First-principles data

Compound	Case	Method	Remark	Result
gas-phase reaction SnMeCl3 → SnCl3 + Me	-	PBE0-D3(BJ)	-	BDE at 298 K 275.5 kJ mol⁻¹; reaction entropy at a temperature of 298 K and a pressure of 1 bar 156 J/(mol K)
gas-phase reaction Mn(iPr-amd)2 → Mn(iPr-amd) + iPr-amd	iPr-amd: N,N'-diisopropylacetamidinato	ωB97M-V//PBE0-D3(BJ)	not checked against measurements	BDE at 298 K 404.5 kJ mol⁻¹; ΔG (298 K, 1 bar) 345 kJ mol⁻¹; ΔG (500 K, 1 bar) 300 kJ mol⁻¹; ΔG (700 K, 1 bar) 256 kJ mol⁻¹